DFT results

Formula; Case; Theory; Remark; Result
AbbA–CaaC–AbbA–BccB-stacked 4L GaS; site order: bottom to top, uppercase = anion; r2SCAN+rVV10; not checked against measurements; "layer-projected weight of the conduction band minimum (CBM) on layer 1 from the bottom 8 %; layer-projected weight of the conduction band minimum (CBM) on layer 2 from the bottom 39 %; layer-projected weight of the conduction band minimum (CBM) on layer 3 from the bottom 37 %; layer-projected weight of the conduction band minimum (CBM) on layer 4 from the bottom 15 %"
Al1 N1; complex of Ga incorporated on the Al sublattice and the Al vacancy (Ga_Al–V_Al), total spin moment of 2 μB in the +1 charge state and 3 μB in the 0 charge state; r²SCAN; "may be a broken-symmetry spin state; this method missed its lab check"; "(+1/0) level relative to the valence band maximum 0.34 eV; (+1/0) level's depth below the conduction band minimum 4.57 eV"
adsorbate-free GaP(110); "etch step *PH + HF(g) → F (on 1 Ga) + *PH-H (HF splitting its H-F bond; once the site has reacted with 1 HF), A = 1.25 nm² per surface cell"; r2SCAN+rVV10; -; new P–H bond length in the product 1.42 Å
reaction Ir(EtCp)(chd)* + H* → Ir(chd)* + EtCpH* on Ir(211) precovered with 5.5 H per nm²; 1.82 nm² cell, EtCpH: 1-ethylcyclopentadiene, chd: 1,3-cyclohexadiene; RPBE//rev-vdW-DF2; "the clean surface's cell may differ in width; the clean surface's value is doubtful"; TS energy shift, covered minus clean surface, gas-referenced 0.93 eV
hexagonal GeO2; Mg incorporated on the Ge sublattice (Mg_Ge), charge +2, spin 2, about C1 symmetry, nucleus: O with 2 Ge at 1.72 to 1.75 Å, 4.94 Å from the atom with the most spin; HSE06; "a lower, rearranged state exists; the ground state is unsure"; "¹⁷O A_iso 0.58 MHz; axial component of the ¹⁷O hyperfine tensor, (A∥ − A_iso)/2 -2.59 MHz; e²qQ/h for ¹⁷O -8.05 MHz; asymmetry of the EFG tensor 0.58; atomic spin population (Voronoi partitioning) 0.053 electrons; p-orbital spin population in the atom's PAW sphere 0.050 electrons"
In-Ga-Zn oxide (amorphous, 2:1:3 metal atomic ratio); "O atom (bonded to 1 In and 3 Zn; 2.94 Å from the defect) at two interstitial H from a split H2 (charge 0; as one H on metal and a hydroxyl; the metals nearest to either H are Zn at 1.7 Å, Zn at 1.8 Å, Zn at 2.2 Å, In at 2.6 Å and In at 2.8 Å)"; HSE06 on r2SCAN geometries; "such values missed their lab check; a learned potential made the glass"; ¹⁷O quadrupolar coupling constant C_Q -1.42 MHz
amorphous In-Ga-Zn oxide (In:Ga:Zn = 1:1:2); "O atom (bonded to 2 Ga and 1 Zn; 3.50 Å from the defect) at an O vacancy with one H 4.8 Å away (charge -1; as H on metal; the missing O was bonded to 1 In and 2 Zn; the metals nearest to the vacant site are In at 1.4 Å, Zn at 2.0 Å, Zn at 2.5 Å, Zn at 3.1 Å and Zn at 3.3 Å)"; HSE06 on r2SCAN geometries; "such values missed their lab check; a learned potential made the glass; metals trap two of the electrons, and in HSE06 such forms are almost never as stable as charge +1"; ¹⁷O quadrupolar coupling constant C_Q 4.53 MHz
vacancy-compensated Ga-doped Pca2₁ ZrO2, Ga on 12.5% of cation sites and vacancies on 3.12% of O sites; film orientation (111), biaxial strain 0%, alloy model: one Zr28Ga4O62 SQS, domain state: single, tensor axes: 1 = long axis, 3 = P direction from the fluorite reference; r2SCAN+rVV10; "not checked against measurements; the polar phase is strongly distorted"; "piezoelectric tensor element e33 -0.99 C m⁻²; piezoelectric tensor element e31 0.23 C m⁻²; piezoelectric tensor element e32 -2.15 C m⁻²; piezoelectric tensor element e15 -0.08 C m⁻²; piezoelectric tensor element e24 1.04 C m⁻²"
Ga2O3 in the amorphous state; "Ga atom (neighbours O at 1.81, 1.84, 1.84 and 1.88 Å; nearest metal Ga at 3.10 Å; 4.6 Å from the defect) at an O vacancy holding one H (charge 0; as H on metal; the missing O was bonded to 3 Ga; nearest metals Ga at 1.7 Å, Ga at 2.5 Å, Ga at 2.7 Å, Ga at 3.2 Å and Ga at 3.7 Å)"; LAK on r2SCAN geometries; "a learned potential made the glass; this form is never the stable one in HSE06"; "integrated s spin density within the atom's PAW sphere 0.003 electrons; p-orbital spin population in the atom's PAW sphere 0.003 electrons; d contribution to the atomic spin moment inside the PAW sphere 0.001 electrons"
hydroxylated monoclinic HfO2(-111), with 2.3 terminal OH and 2.3 bridging OH per nm²; "surface Hf atom (bonded to 6 O, and to N of the adsorbate; 1.8 Å below the adsorbate-free surface's top heavy atom) beside the adsorbed product of the step O-Sn(NMe2)3* + H2O → O-Sn(NMe2)2(OH)* + HNMe2 (earlier: Sn(NMe2)4 binds at O-H and loses NMe2 as HNMe2), coverage 0.76 per nm²"; r2SCAN on r2SCAN+rVV10 geometries; the product may have lower forms; "Bader charge on Hf in the ground state 2.65 e; Bader charge on core-ionised Hf, counting the hole's positive charge 2.76 e"
slab model of the antipolar orthorhombic Pbca HfO2 (001) surface (free-standing, 6 cation layers); hkl for a 10.0 × 5.2 × 5.0 Å cell, adsorbate-free, 2 Hf → Y substitution + 1 O vacancy per 52 Å² cell, Y in cation layer 2 (surface = 1); r2SCAN+rVV10; "not checked against measurements; includes a lasting rearrangement of the host; includes a move of the O vacancy to the surface"; "ECN_av(Y) 6.1; ⟨d_bond⟩ of Y 2.235 Å; average net Bader charge per Y atom 2.22 e; Y–Y nearest-neighbour separation 3.40 Å; separation of the closest Y–V_O pair 2.56 Å; avg. bond-vector change (far from dopants) 0.04 Å"
SiH2I2 on bare La2O3(0001) in its hexagonal polymorph; coverage 0.83 per nm², reacted: split into SiH2I (on La and O) and I (on La), 1 I-Si bond opened; rev-vdW-DF2//r2SCAN+rVV10; "not checked against measurements; other products may be lower"; energy change on reactive adsorption of the gas-phase molecule (negative if exothermic) -2.39 eV